Calculated properties

crystal  symmetry  case  functional  remark  result
BaSrGe2Se4  #10  on the lattice of BaSrSn2Se4  r²SCAN  -  arithmetic mean of the Voigt and Reuss shear moduli 24.01 GPa; modulus of elasticity (Hill average) 57.82 GPa; Poisson's ratio (Hill) 0.204; longitudinal wave speed cL in a polycrystal 3.744 km s⁻¹; transverse acoustic velocity vT in polycrystalline form 2.282 km s⁻¹
Hf2ZrVO8  #25  -  MACE-MPA-0 (machine-learned potential)  -  arithmetic mean of the Voigt and Reuss shear moduli 22.84 GPa; modulus of elasticity (Hill average) 64.19 GPa; Poisson's ratio (Hill) 0.405; longitudinal wave speed cL in a polycrystal 5.771 km s⁻¹; transverse acoustic velocity vT in polycrystalline form 2.304 km s⁻¹; ΘD (elastic) 285.5 K
Ba2UCoO6  #225  -  MACE-MPA-0 (machine-learned potential)  -  arithmetic mean of the Voigt and Reuss shear moduli 18.81 GPa; modulus of elasticity (Hill average) 53.02 GPa; Poisson's ratio (Hill) 0.409; longitudinal wave speed cL in a polycrystal 4.106 km s⁻¹; transverse acoustic velocity vT in polycrystalline form 1.609 km s⁻¹; ΘD (elastic) 218.9 K
Mg3AlSn4  #47  -  PET-MAD-S 1.6 (machine-learned potential)  -  arithmetic mean of the Voigt and Reuss shear moduli 11.82 GPa; modulus of elasticity (Hill average) 32.68 GPa; Poisson's ratio (Hill) 0.383; longitudinal wave speed cL in a polycrystal 3.446 km s⁻¹; transverse acoustic velocity vT in polycrystalline form 1.502 km s⁻¹; ΘD (elastic) 178.2 K
Zr2TiSn2Se10  #156  -  PET-MAD-S 1.6+D3(BJ) (machine-learned potential)  -  arithmetic mean of the Voigt and Reuss shear moduli 21.54 GPa; modulus of elasticity (Hill average) 53.95 GPa; elastic stiffness constant C11 112.0 GPa; elastic stiffness constant C12 27.68 GPa; elastic stiffness constant C13 12.58 GPa; elastic stiffness constant C33 40.91 GPa
KBaBi  #189  -  AM05  -  arithmetic mean of the Voigt and Reuss shear moduli 12.40 GPa; modulus of elasticity (Hill average) 31.28 GPa; elastic stiffness constant C11 36.65 GPa; elastic stiffness constant C12 14.53 GPa; elastic stiffness constant C13 13.72 GPa
LiIrGe2O6  #146  -  r²SCAN  -  arithmetic mean of the Voigt and Reuss shear moduli 87.59 GPa; modulus of elasticity (Hill average) 226.8 GPa; elastic stiffness constant C11 339.6 GPa; elastic stiffness constant C12 130.4 GPa; elastic stiffness constant C13 113.9 GPa
Ta3Ru3Ga2  #160  -  PET-MAD-S 1.6 (machine-learned potential)  -  arithmetic mean of the Voigt and Reuss shear moduli 69.69 GPa; modulus of elasticity (Hill average) 187.7 GPa; elastic stiffness constant C11 306.5 GPa; elastic stiffness constant C12 153.8 GPa; elastic stiffness constant C13 158.3 GPa; elastic stiffness constant C33 286.7 GPa
Sc8Si2N2Se3S  C2/m  -  PET-OMAD-S (machine-learned potential)  -  arithmetic mean of the Voigt and Reuss shear moduli 67.00 GPa; modulus of elasticity (Hill average) 164.7 GPa; Poisson's ratio (Hill) 0.229; longitudinal wave speed cL in a polycrystal 6.655 km s⁻¹; transverse acoustic velocity vT in polycrystalline form 3.945 km s⁻¹; ΘD (elastic) 504.1 K
Hg2Zn4SSe5  #8  -  PET-MAD-S 1.6 (machine-learned potential)  -  arithmetic mean of the Voigt and Reuss shear moduli 23.14 GPa; modulus of elasticity (Hill average) 61.13 GPa; Poisson's ratio (Hill) 0.321; longitudinal wave speed cL in a polycrystal 3.763 km s⁻¹; transverse acoustic velocity vT in polycrystalline form 1.932 km s⁻¹; ΘD (elastic) 222.3 K
Ti3Co5  #65  -  MACE-MPA-0 (machine-learned potential)  -  arithmetic mean of the Voigt and Reuss shear moduli 77.64 GPa; modulus of elasticity (Hill average) 203.5 GPa; Poisson's ratio (Hill) 0.311; longitudinal wave speed cL in a polycrystal 6.187 km s⁻¹; transverse acoustic velocity vT in polycrystalline form 3.243 km s⁻¹; ΘD (elastic) 467.6 K
Y3NiCd2  #164  -  MACE-MPA-0 (machine-learned potential)  -  arithmetic mean of the Voigt and Reuss shear moduli 27.36 GPa; modulus of elasticity (Hill average) 71.56 GPa; elastic stiffness constant C11 99.68 GPa; elastic stiffness constant C12 53.10 GPa; elastic stiffness constant C13 35.09 GPa; elastic stiffness constant C33 113.3 GPa
Pt3AuGa4  #123  -  PET-OMAD-S (machine-learned potential)  doubtful: it relaxed to a cell whose proportions differ from the given one's by over 8%  arithmetic mean of the Voigt and Reuss shear moduli 16.26 GPa; modulus of elasticity (Hill average) 47.10 GPa; elastic stiffness constant C11 167.6 GPa; elastic stiffness constant C12 140.5 GPa; elastic stiffness constant C13 130.2 GPa; elastic stiffness constant C33 263.4 GPa
RbCuF6  #148  on the lattice of CsCuF6  GGA-PBEsol  -  arithmetic mean of the Voigt and Reuss shear moduli 2.58 GPa; modulus of elasticity (Hill average) 6.85 GPa; elastic stiffness constant C11 10.85 GPa; elastic stiffness constant C12 4.62 GPa; elastic stiffness constant C13 4.33 GPa; elastic stiffness constant C33 12.60 GPa
NiIrGe2  #11  -  PET-OMat-S (machine-learned potential)  -  arithmetic mean of the Voigt and Reuss shear moduli 52.97 GPa; modulus of elasticity (Hill average) 142.3 GPa; Poisson's ratio (Hill) 0.343; longitudinal wave speed cL in a polycrystal 4.434 km s⁻¹; transverse acoustic velocity vT in polycrystalline form 2.165 km s⁻¹; ΘD (elastic) 296.6 K
Li2CdSiTe4  I-42m  -  GGA-PBEsol  -  arithmetic mean of the Voigt and Reuss shear moduli 10.29 GPa; modulus of elasticity (Hill average) 27.65 GPa; elastic stiffness constant C11 43.18 GPa; elastic stiffness constant C12 29.32 GPa; elastic stiffness constant C13 22.57 GPa